compound; case; method; remark; ν̃_harm [cm⁻¹]
(101)-oriented alpha-cristobalite SiO₂ with 4.9 Q3 Si-OH surface sites per nm²; "band of the Hf-O stretch of O bonded to Hf and In (mixed with the bend of OH bonded to Si; one mode per cell) at the reacting site after the step In-O-H* + HfCl4 → In-O-HfCl3* + HCl (earlier: InMe3 binds at O-H and loses Me as CH4, then H2O replaces the grafted group's Me with OH, releasing CH4 (twice)), in-plane cell area of 1.6 nm²"; r2SCAN+rVV10; "such values missed their lab check in r2SCAN+rVV10; the product may have lower forms"; 883